Au(SO2)(AsF6) (P21/c, No. 14) | r2SCAN meta-GGA | net magnetic moment μ 0.00 μB/atom
MgB7 (Imma, No. 74), Ag_i | the study of a defect (r2SCAN, against HSE06's band edges) | defect formation energy at mid-gap under the most favorable growth conditions 3.50 eV | midgap interstitial formation energy E_form relative to the elemental phase 3.50 eV
(20-1)-oriented Ba2Rh2Pb surface (C2/c, No. 15) | r2SCAN meta-GGA | work function Φ 2.66 eV
YSi3 (I4/mmm, No. 139) | r2SCAN meta-GGA | crystal density 4.07 g/cm3 | formation energy ΔEcp relative to the most competing phases 161 meV/atom | cohesion energy 4.85 eV atom⁻¹ | electronic DOS g(EF) 0.34 per eV per atom
Na2SnSe3 (P21/c) | HSE06+D3 | computed electronic band gap 2.38 eV
La3Ga3Al2SnO14 (P321) | HSE06 hybrid DFT | computed electronic band gap 5.54 eV
LiMgPdAl (F-43m, No. 216) | RPA on RPBE's orbitals, for r2SCAN's lowest face | RPA surface energy 1.10 J m-2
Os3Rh (P-6m2, No. 187) | r2SCAN meta-GGA | net magnetic moment μ 0.00 μB/atom